First-principles data

compound  space group  functional  Reuss lower bound on the bulk modulus at T = 300 K from GGA-PBEsol [GPa]
Ni6Al2B  Fm-3m  PBEsol, Reuss's bound at 300 K  196.2